DFT results

CaIrNi in C2/m, neutral Ir vacancy, 36-atom cell, from the pure elements by r2SCAN+SOC (remark: doubtful: it includes the strain energy of another functional's geometry) → formation energy 2.08 eV
Cu6PdPt in #123, neutral Cu monovacancy (V_Cu) (next to 8 Cu, 2 Pd and 2 Pt), supercell size: 32 atoms, reference: pure elements by r2SCAN+SOC (remark: doubtful: it includes the strain energy of another functional's geometry) → formation energy 1.31 eV
Cd3Se2Te in #119, neutral Te self-interstitial (Te_i), supercell size: 30 atoms, reference: pure elements by SOGGA (remark: doubtful: it includes the strain energy of another functional's geometry) → formation energy 1.26 eV
Pt7CaSb2P2 in #139, neutral Sb monovacancy (V_Sb), supercell size: 24 atoms, reference: pure elements by r2SCAN+SOC (remark: doubtful: it includes the strain energy of another functional's geometry) → formation energy 2.44 eV
Sn3InRh4La2 in #115, neutral In-on-Sn antisite (In_Sn) (5-fold site), supercell size: 30 atoms, reference: pure elements by GGA-PBEsol → formation energy 0.78 eV
CuTi10Sb5 in #5, neutral Sb monovacancy (V_Sb) (next to 10 Ti), supercell size: 32 atoms, reference: pure elements by DFT-LDA (remark: doubtful: it includes the strain energy of another functional's geometry) → formation energy 4.51 eV
PdTa2 in #129, neutral Ta monovacancy (V_Ta) (next to 1 Pd and 13 Ta), supercell of 24 atoms, under tantalum-rich conditions by HSE06 hybrid DFT (remark: doubtful: it includes the strain energy of another functional's geometry) → formation energy 3.63 eV
Pd2NiTe6 in P-31m, neutral Pd vacancy, 27-atom cell, from the pure elements by HSE06 hybrid DFT (remark: doubtful: it includes the strain energy of another functional's geometry) → formation energy 1.96 eV
GaHf4AsN2 in #187, neutral Ga-on-Hf antisite (Ga_Hf) (site 1 of 2), supercell size: 32 atoms, reference: pure elements by HSE06 hybrid DFT (remark: doubtful: it includes the strain energy of another functional's geometry) → formation energy 4.34 eV
ZrHf3S7Se in #6, neutral S monovacancy (V_S) (site 4 of 7), supercell size: 24 atoms, reference: pure elements by DFT-LDA (remark: doubtful: it includes the strain energy of another functional's geometry) → formation energy 4.29 eV
ZnCdI4 in #115, neutral I monovacancy (V_I) (next to 2 Zn), supercell size: 24 atoms, reference: pure elements by DFT-LDA (remark: doubtful: it includes the strain energy of another functional's geometry) → formation energy 2.98 eV
ReTaSi in #157, neutral Re-on-Si antisite (Re_Si) (6-fold site), supercell size: 27 atoms, reference: pure elements by rev-vdW-DF2 (remark: doubtful: it includes the strain energy of another functional's geometry) → formation energy 2.60 eV
Ge3Si in I-42d, neutral Si interstitial, 64-atom cell, Ge-rich by GGA-PBEsol (remark: doubtful) → formation energy 3.28 eV
Al3Co4Ti2 in #164, neutral Co monovacancy (V_Co) (14-fold site), supercell size: 36 atoms, reference: pure elements by GGA-PBEsol → formation energy 0.77 eV
Ge15Si in #8, neutral Ge monovacancy (V_Ge) (site 13 of 15), supercell of 64 atoms, under germanium-rich conditions by r2SCAN meta-GGA (remark: doubtful: the k-mesh, or the interpolation on it, may be too coarse) → formation energy 2.71 eV
InGa2AsSb2 in Pm, neutral In vacancy (next to 1 As and 3 Sb), 24-atom cell, from the pure elements by AM05 (remark: doubtful: it includes the strain energy of another functional's geometry) → formation energy 1.94 eV
Pt3S4Te2 in #12, neutral S monovacancy (V_S), supercell size: 27 atoms, reference: pure elements by PET-MAD-S 1.6 (machine-learned potential) (remark: doubtful: it includes the strain energy of another functional's geometry) → formation energy 2.01 eV
CsC in #157, neutral C self-interstitial (C_i), supercell of 36 atoms, under carbon-rich conditions by GGA-PBEsol → formation energy 0.36 eV
CoRu3TaTi3 in #99, neutral Ti monovacancy (V_Ti) (site 1 of 3), supercell size: 32 atoms, reference: pure elements by r2SCAN meta-GGA (remark: doubtful) → formation energy 3.75 eV
Zn4S3Te in #115, neutral S monovacancy (V_S) (site 1 of 2), supercell size: 32 atoms, reference: pure elements by r2SCAN meta-GGA (remark: doubtful: it includes the strain energy of another functional's geometry) → formation energy 3.90 eV
Ti2HfCr3N6 in #156, neutral N monovacancy (V_N) (site 2 of 6), supercell size: 48 atoms, reference: pure elements by r2SCAN+rVV10 (remark: doubtful: it includes the strain energy of another functional's geometry) → formation energy 3.30 eV
Al3Ag5 in #115, neutral Ag monovacancy (V_Ag) (site 1 of 4), supercell of 32 atoms, under silver-rich conditions by GGA-PBEsol → formation energy 0.78 eV
Ba4AgGe in C2/c, neutral C interstitial, 24-atom cell, from the pure elements by AM05 (remark: doubtful: it includes the strain energy of another functional's geometry) → formation energy 1.48 eV
Ge2Si3C2 in #8, neutral Ge monovacancy (V_Ge) (site 3 of 4), supercell size: 42 atoms, reference: pure elements by DFT-LDA (remark: doubtful: it includes the strain energy of another functional's geometry) → formation energy 4.34 eV